| formula | symmetry | system | theory | remark | electron affinity [eV] |
|---|---|---|---|---|---|
| MoPBr | R3m | sheet, 1 layer | GGA-PBE | doubtful | 3.0 |